amorphous HfO2 with 6.7 OH per nm², tetrakis(dimethylamido)hafnium adsorbed on a full inhibitor layer of (3-aminopropyl)triethoxysilane (bound by APTES + H* → SiC7H18NO2* + C2H6O; 1.7 per nm²), less one molecule per cell,, 1.19 nm² cell by rev-vdW-DF2//r2SCAN+rVV10 (remark: not checked against measurements; one patch of a glass that a learned potential made; the reference layer relaxed to a lower form) -> molecular adsorption energy (negative if bound) -1.20 eV
a-SiO2 with a surface OH coverage of 4.1 per nm², reaction O-H* + CoCp(CO)2 → O-Co(CO)2* + CpH (CoCp(CO)2 = dicarbonyl(cyclopentadienyl)cobalt) at a full inhibitor layer of acetic acid (bound by AcOH + OH* → C2H3O2* + H2O; 3.4 per nm²), surface cell area 1.45 nm², p = 10 Pa by transition-state theory on HSE06-D3(BJ)//r2SCAN+rVV10 (remark: not checked against measurements; from a constrained structure, not a true saddle; one patch of a glass that a learned potential made; the slab has a lower form; with estimated vibrations) -> log10 of the rate constant of the reaction from the adsorbed state in s⁻¹ (250 °C) -16.7
bare TiN(100) surface, reaction C4H10N* + H2 → BuNH2 + H* at a full inhibitor layer of butylamine (bound by BuNH2 → C4H10N* + ½ H2; 5.6 per nm²), surface cell area 1.78 nm², p = 10 Pa by transition-state theory on r2SCAN+rVV10 (remark: this method missed its lab check on layers' densities and losses; with estimated vibrations) -> log10 of the prefactor of the reaction from the adsorbed state in s⁻¹ (250 °C) 12.1, log10 of the rate constant of the reaction from the adsorbed state in s⁻¹ (250 °C) 9.7
bare W(110), reaction Mo(C6H6)2 → C12H11Mo* + H* (by C-H scission) at a full inhibitor layer of acetylacetone (enol) (bound by Hacac → C5H7O2* + ½ H2; 2.7 per nm²), 1.48 nm² cell, gas at 10 Pa by transition-state theory on optB88-vdW//r2SCAN+rVV10 (remark: not checked against measurements; a structure isn't fully relaxed; an unconfirmed saddle; assumes that the H is carried off; the top may be a constrained point on the way into the layer; with estimated vibrations) -> log10 of the net rate per site in s⁻¹, ignoring competing reactions (150 °C) -28.4, log10 of the net rate per site in s⁻¹, ignoring competing reactions (250 °C) -23.1, log10 of the net rate per site in s⁻¹, ignoring competing reactions (350 °C) -19.4